Computed values

monoclinic HfO2, complex of a hydrogen interstitial defect and a nitrogen interstitial defect, q = 0 by r2SCAN (remark: such values missed their lab check) => initial-state O 1s binding-energy shift from the perfect crystal (one atom 2.8 Å from the defect's centre, the higher in value of 2 sorts there) 0.01 eV, initial-state O 1s binding-energy shift from the perfect crystal (one atom 2.9 Å from the defect's centre) -0.20 eV, initial-state O 1s binding-energy shift from the perfect crystal (one atom 4.3 Å from the defect's centre) 0.13 eV, initial-state O 1s binding-energy shift from the perfect crystal (one atom 4.6 Å from the defect's centre) 0.14 eV, initial-state O 1s binding-energy shift from the perfect crystal (one atom 5.3 Å from the defect's centre) -0.11 eV
HfZrO4 [Pc], Al on Hf's site next to Al on Hf's site, polar orthorhombic phase, Hf and Zr in alternate (001) planes, charge -2 by r2SCAN (remark: such values missed their lab check) => initial-state O 1s binding-energy shift from the perfect crystal (one atom 1.0 Å from the defect's centre) -0.70 eV, initial-state O 1s binding-energy shift from the perfect crystal (one atom 1.7 Å from the defect's centre) -1.22 eV, initial-state O 1s binding-energy shift from the perfect crystal (one atom 2.4 Å from the defect's centre, the lower in value of 2 sorts there) -0.59 eV, initial-state O 1s binding-energy shift from the perfect crystal (one atom 2.4 Å from the defect's centre, the higher in value of 2 sorts there) -0.51 eV, initial-state O 1s binding-energy shift from the perfect crystal (one atom 2.7 Å from the defect's centre) -0.37 eV, initial-state O 1s binding-energy shift from the perfect crystal (one atom 2.8 Å from the defect's centre, the lower in value of 2 sorts there) -0.45 eV
sapphire (Al2O3), complex of a vacant oxygen site and a hydrogen interstitial defect, q = -1 by r2SCAN (remark: such values missed their lab check) => initial-state O 1s binding-energy shift from the perfect crystal (one atom 2.4 Å from the defect's centre) -0.61 eV, initial-state O 1s binding-energy shift from the perfect crystal (one atom 2.5 Å from the defect's centre) -0.37 eV, initial-state O 1s binding-energy shift from the perfect crystal (one atom 2.6 Å from the defect's centre, the 3rd highest in value of 3 sorts there) -0.84 eV, initial-state O 1s binding-energy shift from the perfect crystal (one atom 2.6 Å from the defect's centre, the 2nd highest in value of 3 sorts there) -0.41 eV, initial-state O 1s binding-energy shift from the perfect crystal (one atom 2.6 Å from the defect's centre, the highest in value of 3 sorts there) -0.24 eV, initial-state O 1s binding-energy shift from the perfect crystal (one atom 2.7 Å from the defect's centre) -0.27 eV
α-quartz SiO2, complex of a carbon dopant on a silicon site and a vacant silicon site, q = 0 by r2SCAN (remark: such values missed their lab check) => initial-state O 1s binding-energy shift from the perfect crystal (one atom 4.1 Å from the defect's centre) -0.14 eV
rutile SnO2 [P4_2/mnm], silicon dopant on a tin site, q = 0 by r2SCAN (remark: such values missed their lab check) => initial-state O 1s binding-energy shift from the perfect crystal (mean over 4 atoms 1.8 Å from the defect's centre) -0.06 eV, initial-state O 1s binding-energy shift from the perfect crystal (mean over 2 atoms 1.9 Å from the defect's centre) -0.13 eV, initial-state O 1s binding-energy shift from the perfect crystal (mean over 2 atoms 3.6 Å from the defect's centre) -0.07 eV, initial-state O 1s binding-energy shift from the perfect crystal (one atom 3.7 Å from the defect's centre) -0.03 eV, initial-state O 1s binding-energy shift from the perfect crystal (mean over 4 atoms 3.8 Å from the defect's centre) 0.13 eV
monoclinic ZrO2 [P21/c], Hg on Zr's site, charge -2 by r2SCAN (remark: such values missed their lab check) => initial-state O 1s binding-energy shift from the perfect crystal (one atom 2.2 Å from the defect's centre, the lower in value of 2 sorts there) -0.60 eV, initial-state O 1s binding-energy shift from the perfect crystal (one atom 2.2 Å from the defect's centre, the higher in value of 2 sorts there) -0.52 eV, initial-state O 1s binding-energy shift from the perfect crystal (one atom 2.3 Å from the defect's centre) -0.45 eV, initial-state O 1s binding-energy shift from the perfect crystal (one atom 2.4 Å from the defect's centre, the lower in value of 2 sorts there) -0.68 eV, initial-state O 1s binding-energy shift from the perfect crystal (one atom 2.4 Å from the defect's centre, the higher in value of 2 sorts there) -0.50 eV, initial-state O 1s binding-energy shift from the perfect crystal (mean over 2 atoms 2.5 Å from the defect's centre) -0.71 eV
Ga1 In1 O4 Zn1 [P2/m], complex of an aluminum dopant on a gallium site and a hydrogen interstitial defect, ordered rows of gallium and zinc, defect charge +1 by r2SCAN (remark: such values missed their lab check) => initial-state O 1s binding-energy shift from the perfect crystal (one atom 1.0 Å from the defect's centre) 1.57 eV, initial-state O 1s binding-energy shift from the perfect crystal (one atom 1.7 Å from the defect's centre) 0.02 eV, initial-state O 1s binding-energy shift from the perfect crystal (mean over 2 atoms 2.5 Å from the defect's centre) 0.14 eV, initial-state O 1s binding-energy shift from the perfect crystal (one atom 2.6 Å from the defect's centre) 0.67 eV, initial-state O 1s binding-energy shift from the perfect crystal (mean over 2 atoms 3.0 Å from the defect's centre) 0.34 eV, initial-state O 1s binding-energy shift from the perfect crystal (mean over 2 atoms 3.6 Å from the defect's centre) 0.66 eV
beta-Ga2O3 [C2/m], complex of a magnesium dopant on a gallium site and a vacant oxygen site, -1 charge state, on the oxygen site coordinated by 3 Ga at 1.84 to 1.94 Å and the gallium site coordinated by 6 O at 1.94 to 2.07 Å by r2SCAN (remark: such values missed their lab check) => initial-state O 1s binding-energy shift from the perfect crystal (mean over 2 atoms 2.2 Å from the defect's centre) -0.87 eV, initial-state O 1s binding-energy shift from the perfect crystal (mean over 2 atoms 2.3 Å from the defect's centre) -0.65 eV, initial-state O 1s binding-energy shift from the perfect crystal (one atom 2.9 Å from the defect's centre) -0.18 eV, initial-state O 1s binding-energy shift from the perfect crystal (one atom 3.0 Å from the defect's centre) -0.75 eV, initial-state O 1s binding-energy shift from the perfect crystal (mean over 2 atoms 3.1 Å from the defect's centre, the lower in value of 2 sorts there) -0.42 eV, initial-state O 1s binding-energy shift from the perfect crystal (one atom 3.1 Å from the defect's centre, the higher in value of 2 sorts there) -0.31 eV
Cu2O [Pn-3m], vacancy of Cu, charge -1 by r2SCAN (remark: such values missed their lab check) => initial-state O 1s binding-energy shift from the perfect crystal (mean over 2 atoms 1.6 Å from the defect's centre) -1.61 eV, initial-state O 1s binding-energy shift from the perfect crystal (mean over 2 atoms 3.5 Å from the defect's centre) -0.47 eV
bixbyite In2O3 [Ia-3], vacancy of In next to interstitial H, charge -2, on the In site with 6 O at 2.13 to 2.23 Å by r2SCAN (remark: such values missed their lab check) => initial-state O 1s binding-energy shift from the perfect crystal (mean over 2 atoms 3.8 Å from the defect's centre) -0.48 eV
alpha-SnO, hydrogen interstitial defect, q = +1 by r2SCAN (remark: such values missed their lab check) => initial-state O 1s binding-energy shift from the perfect crystal (one atom 1.0 Å from the defect's centre) 0.98 eV, initial-state O 1s binding-energy shift from the perfect crystal (mean over 2 atoms 2.7 Å from the defect's centre) 0.10 eV, initial-state O 1s binding-energy shift from the perfect crystal (one atom 3.0 Å from the defect's centre) 0.26 eV, initial-state O 1s binding-energy shift from the perfect crystal (one atom 3.7 Å from the defect's centre, the lower in value of 2 sorts there) 0.13 eV, initial-state O 1s binding-energy shift from the perfect crystal (mean over 2 atoms 3.7 Å from the defect's centre, the higher in value of 2 sorts there) 0.30 eV, initial-state O 1s binding-energy shift from the perfect crystal (one atom 4.0 Å from the defect's centre) 0.17 eV
anatase TiO2 [I4_1/amd], tin dopant on a titanium site, q = 0 by r2SCAN (remark: such values missed their lab check) => initial-state O 1s binding-energy shift from the perfect crystal (mean over 4 atoms 2.0 Å from the defect's centre) -0.04 eV, initial-state O 1s binding-energy shift from the perfect crystal (mean over 2 atoms 2.1 Å from the defect's centre) -0.14 eV, initial-state O 1s binding-energy shift from the perfect crystal (one atom 3.9 Å from the defect's centre) 0.00 eV
zincite (ZnO), complex of an aluminum dopant on a zinc site and a magnesium dopant on a zinc site, q = +1 by r2SCAN (remark: such values missed their lab check) => initial-state O 1s binding-energy shift from the perfect crystal (one atom 1.0 Å from the defect's centre) 0.60 eV, initial-state O 1s binding-energy shift from the perfect crystal (one atom 2.0 Å from the defect's centre) 0.76 eV, initial-state O 1s binding-energy shift from the perfect crystal (mean over 2 atoms 2.5 Å from the defect's centre) 0.12 eV, initial-state O 1s binding-energy shift from the perfect crystal (mean over 2 atoms 3.0 Å from the defect's centre) 0.76 eV, initial-state O 1s binding-energy shift from the perfect crystal (one atom 3.4 Å from the defect's centre) 0.13 eV
Si2N2O [Cmc21], C on N's site, charge +1 by r2SCAN (remark: such values missed their lab check) => initial-state O 1s binding-energy shift from the perfect crystal (one atom 2.7 Å from the defect's centre) 0.98 eV, initial-state N 1s binding-energy shift from the perfect crystal (one atom 2.8 Å from the defect's centre, the 4th highest in value of 4 sorts there) 0.60 eV, initial-state N 1s binding-energy shift from the perfect crystal (one atom 2.8 Å from the defect's centre, the 3rd highest in value of 4 sorts there) 0.68 eV, initial-state N 1s binding-energy shift from the perfect crystal (one atom 2.8 Å from the defect's centre, the 2nd highest in value of 4 sorts there) 1.06 eV, initial-state N 1s binding-energy shift from the perfect crystal (one atom 2.8 Å from the defect's centre, the highest in value of 4 sorts there) 1.19 eV, initial-state O 1s binding-energy shift from the perfect crystal (one atom 2.8 Å from the defect's centre, the lower in value of 2 sorts there) 0.86 eV
Mg1 O1 [Fm-3m], complex of a fluorine dopant on an oxygen site and a vacant magnesium site, q = -1 by r2SCAN (remark: such values missed their lab check) => initial-state O 1s binding-energy shift from the perfect crystal (mean over 4 atoms 2.5 Å from the defect's centre) -1.12 eV, initial-state O 1s binding-energy shift from the perfect crystal (one atom 3.3 Å from the defect's centre) -1.24 eV, initial-state O 1s binding-energy shift from the perfect crystal (mean over 4 atoms 3.7 Å from the defect's centre) -0.18 eV
cubic Y2O3 [Ia-3], N on O's site next to a vacancy of O, charge -1 by r2SCAN (remark: such values missed their lab check) => initial-state O 1s binding-energy shift from the perfect crystal (one atom 2.8 Å from the defect's centre) -0.28 eV, initial-state O 1s binding-energy shift from the perfect crystal (one atom 2.9 Å from the defect's centre, the lower in value of 2 sorts there) -0.34 eV, initial-state O 1s binding-energy shift from the perfect crystal (one atom 2.9 Å from the defect's centre, the higher in value of 2 sorts there) -0.25 eV, initial-state O 1s binding-energy shift from the perfect crystal (one atom 3.2 Å from the defect's centre) -0.33 eV, initial-state O 1s binding-energy shift from the perfect crystal (one atom 3.3 Å from the defect's centre) -0.25 eV, initial-state O 1s binding-energy shift from the perfect crystal (one atom 3.8 Å from the defect's centre) -0.35 eV
rhombohedral perovskite LaAlO3, vacant aluminum site, q = -3 by r2SCAN (remark: such values missed their lab check) => initial-state O 1s binding-energy shift from the perfect crystal (mean over 6 atoms 2.1 Å from the defect's centre) -1.03 eV
A-La2O3, vacant lanthanum site, q = -3 by r2SCAN (remark: such values missed their lab check) => initial-state O 1s binding-energy shift from the perfect crystal (mean over 3 atoms 2.5 Å from the defect's centre) -0.67 eV, initial-state O 1s binding-energy shift from the perfect crystal (mean over 2 atoms 3.0 Å from the defect's centre) -0.57 eV, initial-state O 1s binding-energy shift from the perfect crystal (one atom 3.1 Å from the defect's centre) -0.60 eV, initial-state O 1s binding-energy shift from the perfect crystal (one atom 3.3 Å from the defect's centre) -0.62 eV, initial-state O 1s binding-energy shift from the perfect crystal (one atom 3.6 Å from the defect's centre) -0.26 eV